Calculated properties

formula & space group & case & theory & remark & result \\
\hline
Zn-doped anatase TiO$_2$ with 1 Zn on the Ti sublattice and 2 H at interstitial sites per 16 f.u. & - & lowest-energy configuration found, zero stress & HSE06 on r2SCAN+rVV10 geometries & the same calculation in r2SCAN+rVV10 missed its lab check; the rutile cell can't hold a distortion that may lower it; these methods wrongly put other TiO2 phases below rutile & energy relative to the rutile phase -56.3 meV per formula unit \\
reaction Rh(cod)(Cp)* → Rh(Cp)* + cod* on Rh(211) precovered with 7.3 CO per nm² & - & 1.78 nm² cell, cod: 1,5-cyclooctadiene & RPBE//rev-vdW-DF2 & an adsorbate's ring lies on the surface, and has nearly left its metal; the barrier may be far too high, as the path may not begin at the reactant's lowest pose; DFT didn't follow the whole path; the reactant is unbound in this method, so this means little & activation barrier from the adsorbed reactant 1.65 eV \\
oxygen vacancy with incorporated nitrogen near the interface of amorphous SiO$_2$ on amorphous InGaZnO$_4$, model 2 & - & distance from interface 1 into the amorphous InGaZnO$_4$: 1.2 Å & TASK & one site in one model; the glass itself may hold the carrier; the defect moves or rebonds away from this site; includes a wider rearrangement of the stack; an unsure charge correction; its depth differs with its charge; the same calculation in HSE06 missed its lab check & transition level above valence band of amorphous InGaZnO4 (+5/+4) 0.73 eV \\
o-hafnium(IV) oxide & #29 & nitrogen-nitrogen pair ($\mathrm{N_{O}}$–$\mathrm{N_{O}}$), charge +4, at a 4-fold site of O, C1 symmetry, local vibrational mode: the only one, mainly a stretch of N-N & r2SCAN & - & share of the mode's kinetic energy (on the other of the defect's two N) 0.51; share of the mode's kinetic energy (on one of the defect's two N) 0.49 \\
a-In–Ga–Zn–O with cation ratio In:Ga:Zn = 2:3:1 & - & O atom (neighbours Ga at 2.04 Å (which has 5 O), In at 2.13 Å (5 O), Ga at 2.17 Å (5 O), In at 2.18 Å (5 O)), quenched sample #6, defects: none, rearranged to lower energy, broadening: 1 eV, energy calibration: measured ZnO peak & r2SCAN with a full core hole & such values missed their lab check; a learned potential made the glass & onset of the O K-edge absorption (where the cross-section reaches 0.25 Mb) 531.94 eV; centroid of the O K-edge absorption (over 528 to 548 eV) 538.63 eV; peak energy of the O K-edge absorption (1st of 3 peaks) 533.3 eV; peak energy of the O K-edge absorption (2nd of 3 peaks) 538.8 eV; peak energy of the O K-edge absorption (3rd of 3 peaks) 545.0 eV \\
amorphous Al$_2$O$_3$ with 7.2 OH groups/nm² & - & P atom (bonded to 3 O and C) of intact adsorbed BuPO3H2, surface coverage 0.45 nm⁻² & PBEsol ΔSCF on r2SCAN+rVV10 geometries & not checked against measurements; one small patch, and a learned potential made the glass; the surface is metastable, as it has a lower form & core-level P 2p3/2 binding-energy shift (relative to P bonded to 3 O and C in gaseous BuPO3H2) -0.14 eV \\
(0001) slab in vacuum with 6 cation layers cleaved from bulk wurtzite ZnO (space group P6_3mc) & - & 2 by 2 cell, the positive face taking up 1 Cl⁻ and the negative face the same number of H⁺ for every 36 Å² & LDA on r2SCAN+rVV10 geometries & not checked against measurements; unsure, as the film's gap is nearly or fully closed in r2SCAN+rVV10; includes the effect of the field from its faces' net charge; the bare film is only metastable & energy change from the bare film (per pair of charges put on the faces, taking up HCl, negative if favorable) -4.168 eV \\
gallium mononitride (GaN) & - & arsenic-vacancy pair ($\mathrm{As_{N}}$–$\mathrm{v_{N}}$), total magnetic moment 1 μB for q = +2 and 0 μB for q = +1 & HISS & one charge is never the lowest (negative U); such values missed their lab check & emission width at 0 K (electron capture at charge +2) 0.42 eV \\
tantalum disilicide (TaSi$_2$) & #180 & yttrium diffusing by the vacancy mechanism, occupying the Ta lattice site, associated with a missing Ta atom & RPBE on r2SCAN geometries & not checked against measurements & solute-vacancy binding energy (positive if they attract) 0.22 eV \\
zinc-blende SiGe & F-43m & P on Ge's site next to a vacancy of Ge, an ordered alloy, net spin 0 μB at charge +1 and 1 μB at charge 0, in a metastable form at charge 0 & HISS & the same atoms are lower as another defect & mass-weighted displacement ΔQ between the charge states (+1/0) 4.07 amu^½ Å; largest displacement of an atom between the charge states (+1/0) 0.31 Å \\
clean Al(111) & - & surface Al atom (bonded to 3 Al, and to 2 Cl and W of the adsorbate; 1.4 Å above the adsorbate-free surface's top heavy atom; one of 2 alike) beside the adsorbed product of the step WCl4* → WCl3* + Cl* (earlier: WCl5 dissociates at its bond to Cl), surface coverage 0.91 nm⁻² & r2SCAN+rVV10 & the product may have lower forms & shortest bond length Al-Al 2.62 Å; longest bond length Al-Al 3.01 Å; shortest bond length Al-Cl (to the adsorbate) 2.25 Å; longest bond length Al-Cl (to the adsorbate) 2.39 Å; bond length Al-W (to the adsorbate) 2.60 Å \\
reaction Ir(EtCp)(chd)* → Ir(chd)* + (EtCp)* on Ir(111) precovered with 5.0 O per nm² & - & 1.61 nm² cell, chd: 1,3-cyclohexadiene & rev-vdW-DF2 & this method missed its lab check on clean surfaces' barriers; DFT didn't follow the whole path; the clean surface's value is doubtful & energy of the transition state less that on the clean surface, both relative to the gas 0.48 eV \\
germanium(II) telluride (GeTe) & #160 & polar rhombohedral structure, in compression along [2-1-10], other stresses relaxed & RPBE & - & true compressive stress (at 0.8% compressive strain) 0.48 GPa; true compressive stress (at 2% compressive strain) 1.07 GPa; true compressive stress (at 4% compressive strain) 2.04 GPa; true compressive stress (at 6% compressive strain) 2.70 GPa; true compressive stress (at 6.5% compressive strain) 2.83 GPa; true compressive stress (at 7% compressive strain) 2.97 GPa \\
the gas-phase ion-pair formation e⁻ + TeH(NEt2) → TeH⁻ + NEt2⁺ (rearranged) + e⁻ & - & - & CCSD(T)//ωB97X-D3(BJ) & not checked against measurements & thermochemical threshold energy at 0 K 4.79 eV \\
F-substituted anatase TiO$_2$(001), with 10.9 O/nm² of the initially bare surface replaced by 2 F per O & - & 1.28 nm² surface cell & r2SCAN+rVV10 & a rebuilt layer, which a real surface needn't reach; from a provisional projection; the starting surface has a lower form & mean F-Ti ICOHP (added F bonded to 1 Ti) -6.58 eV; mean F-Ti bond order ICOBI (added F bonded to 1 Ti) 1.00 \\
reaction of H$_2$O$_2$ with SnF$_3$–OSn(OH)$_3$ (model compound for SnO$_2$) in water that cleaves the Sn–O linkage but not the reagent's O–O bond & - & 3 additional explicit waters, etchant concentration 1 mol/L, via initial coordination of the entering group to the metal & r2SCAN-D4/SMD//B3LYP-D4 & this method missed its lab check; the metal has fewer neighbors than in many solids, so may react far more easily than its film; the metal may hold too few waters; ωB97M-V's barriers on metals are below measured ones; forms with a further bridge, which can be much lower, were left out & Gibbs energy barrier at 25 °C (largest rise from the reactants or any minimum reached first, even off the path) 59.2 kJ/mol; log10 of the Eyring rate per bond in s⁻¹ (25 °C, 1 mol/L of etchant) 2.4 \\
As vacancy near the interface of pseudomorphic In$_{0.5}$Al$_{0.5}$As on In$_{0.5}$Ga$_{0.5}$As(001) & - & 8.1 Å into In$_{0.5}$Al$_{0.5}$As from interface no. 2, site having 2 Al and 2 In atoms as bonding partners & TASK & one site in one model; includes a wider rearrangement of the stack; the same calculation in HSE06 missed its lab check & effective correlation energy U (charge -1) 0.85 eV \\
oxygen vacancy near the a-La$_2$O$_3$/a-SiO$_2$ interface & - & interface 1, depth 4.9 Å into a-La$_2$O$_3$, 4 lanthanum neighbors & HSE06 & one site in one model; includes a wider rearrangement of the stack; not converged with the cell's size; a lower structure may be missing; this method missed its lab check & effective correlation energy U (charge +1) 0.17 eV \\
gaseous Pt(CH3)CpF2 & - & - & ωB97X-D3(BJ) & - & dipole moment 7.52 D \\
initially unpassivated cobalt (0001) surface with hydrogen adsorbed to an areal density of 4.8 atoms/nm² & - & reaction H(g) → H(surface), 0.63 nm² surface cell & r2SCAN+rVV10 & this method missed its lab check & mean reaction energy (from zero up to this coverage) -2.96 eV \\
P substituting for Mo at the coincidence interface of tetragonal MoSi$_2$(110) with N-terminated WC-type TaN(0001) & - & one impurity atom per 0.71 nm², near-coincidence match of 4:9 surface cells, in-plane rotation 0.1°, misfit accommodated by straining TaN 2.8% and 2.5% & r2SCAN & not checked against measurements; an idealized interface, with no sites tried inside the TaN; the solute relaxes over 1 Å off that site & segregation energy from a substitutional site in bulk MoSi2 (negative if bound) (most stable site) -5.42 eV \\
silicon nitride Si-N scission by HF$_2$⁻ with NH$_4$⁺ (aqueous, cluster model Si(NH$_2$)(OH)$_2$-NH$_2$) & - & reactants plus 3 explicit H2O, preformed etchant complex conc. 1 M, associative mechanism & r2SCAN-D4/SMD//B3LYP-D4 & this method missed its lab check & Gibbs energy of the reactant complex relative to the separated reactants (25 °C) -11.8 kJ/mol; Gibbs energy of the first transition state relative to the separated reactants (Si-F forms, 25 °C) 10.6 kJ/mol; Gibbs energy of the intermediate relative to the separated reactants (adduct, 25 °C) -43.9 kJ/mol; Gibbs energy of the second transition state relative to the separated reactants (Si-N breaks, 25 °C) -29.0 kJ/mol; Gibbs energy of the product complex relative to the separated reactants (25 °C) -56.9 kJ/mol \\
gas-phase conversion of SiF$_4$ to SiF$_3$NHC(CH$_3$)$_3$ via protonolysis by (CH$_3$)$_3$CNH$_2$ with release of HF & - & - & ωB97M-V//ωB97X-D3(BJ) & - & Eckart tunneling factor at the highest transition state (100 °C) 1.4; Eckart tunneling factor at the highest transition state (200 °C) 1.2; Eckart tunneling factor at the highest transition state (300 °C) 1.1; Eckart tunneling factor at the highest transition state (400 °C) 1.1 \\
loss of a C atom from CH$_3$C(C)CH* to the Al/Ru-terminated RuAl(110) surface, leaving CH$_3$CCH* + C* & - & - & r2SCAN+rVV10//rev-vdW-DF2 & the same calculation in rev-vdW-DF2 missed its lab check; the slab's lower magnetic state isn't used & activation barrier from the adsorbed reactant 0.88 eV \\
P on Si's site with added H near the interface of Si2N2O on Si(001) & - & 3.5 Å into the Si from interface 1 & TASK & one site in one model; shallow levels aren't counted & stable charge with the Fermi level at the VBM of Si 2 e; stable charge with the Fermi level at the CBM of Si 1 e \\
wz-ZnS with a cation-site Mg concentration of 16.7% & - & zero external stress, random alloy modelled by one Zn$_{40}$Mg$_8$S$_{48}$ SQS, no domain walls & HSE06 & not checked against measurements & elastic constant C11 115 GPa; elastic constant C12 55 GPa; elastic constant C13 44 GPa; elastic constant C33 131 GPa; elastic constant C44 27 GPa \\
Al$_2$O$_3$/Al$_{0.25}$Ga$_{0.75}$N(0001) interface & - & interstitial H (charge -1; 0.3 Å into the amorphous Al2O3 from the interface at the Ga face (0001) of Al0.25Ga0.75N; nearest its centre are H at 0.0 Å, Ga at 1.7 Å and Al at 1.7 Å) in a stack & PBEsol on HSE06 geometries & atoms' shifts narrowly missed their lab check; one small model of the interface; the glass has partly ordered & initial-state Ga 2p binding-energy shift caused by the defect (one atom 1.7 Å from the defect's centre) -0.73 eV; initial-state Al 2p binding-energy shift caused by the defect (one atom 1.7 Å from the defect's centre) -0.73 eV; initial-state O 1s binding-energy shift caused by the defect (one atom 2.2 Å from the defect's centre) -0.79 eV; initial-state O 1s binding-energy shift caused by the defect (one atom 2.3 Å from the defect's centre, the lower in value of 2 sorts there) -1.11 eV; initial-state O 1s binding-energy shift caused by the defect (one atom 2.3 Å from the defect's centre, the higher in value of 2 sorts there) -0.63 eV; initial-state Al 2p binding-energy shift caused by the defect (one atom 2.4 Å from the defect's centre) -0.49 eV \\
beta-trisilicon tetranitride & - & interstitial iron atom ($\mathrm{Fe_{i}}$), charge q = 0, 2S = 2, n$_{def}$ = 1×10²⁰ cm⁻³, direction-averaged & PBEsol (partly with r2SCAN force constants) + T-matrix and Boltzmann transport & the same calculation in r2SCAN missed its lab check; leaves out scattering by the defect's spin or reorientation; may not be converged in the phonon mesh; this method makes the pure crystal's conductivity far too high; rough, as an atom is too loosely held to be harmonic & lattice thermal conductivity at 300 K (with only the defect's force-constant change, as if it had no mass) 89.3 W/(m K) \\
SiH$_3$N(CH$_3$)$_2$ adsorbed on Si-terminated CoSi$_2$(111) precovered with 3.4 acac per nm² & - & 1.49 nm² cell, acac: acetylacetonate & r2SCAN+rVV10//rev-vdW-DF2 & the same calculation in rev-vdW-DF2 missed its lab check on clean surfaces; the surface itself rearranges; the layer rearranges into a lower form than its reference; an adsorbed state may be short-lived; it may split as it lands; the layer has a lower arrangement that the search missed & adsorption energy (negative if bound) -0.35 eV \\
GeO$_2$ with an amorphous structure & - & one triplet O2 molecule, at one cell's bottleneck, in a ring of 7 Ge and 7 O atoms, centred 2.24 Å from the nearest atom of the undisturbed glass, closest contact O to O 2.53 Å & PBE0-D3(BJ) on r2SCAN+rVV10 geometries & not checked against measurements; a learned potential made the glass; the search can miss sites where the gas takes an electron or reacts & barrier to permeation (highest point of the easiest path through the glass, relative to the free gas) 0.62 eV; barrier to diffusion (highest point of the easiest path through the glass, relative to the lowest site) 0.80 eV \\
the gas-phase dissociative ionization e⁻ + SiMe2F(NHSiMe3) → SiMe2(NHSiMe3) + F⁺ + 2 e⁻ & - & - & CCSD(T)//ωB97X-D3(BJ) & not checked against measurements & thermochemical threshold energy at 0 K 24.30 eV \\
amorphous InGaZnO4 of low density (5.53 g/cm³) & - & Zn atom (bonded to 5 O; 2.93 Å from the defect) at interstitial H (charge +1; as a hydroxyl; nearest metals Zn at 2.4 Å, Ga at 2.7 Å, Zn at 2.8 Å, Ga at 2.8 Å and Zn at 2.9 Å) & r2SCAN & not checked against measurements; a learned potential made the glass; without the cell's charged background, about 0.2 eV higher per unit of positive charge; with the core hole its sign may differ & initial-state Zn 1s binding-energy shift (relative to its element's mean in the defect-free film) 0.26 eV; initial-state Zn 1s binding-energy shift (relative to the same atom without the defect) 0.20 eV \\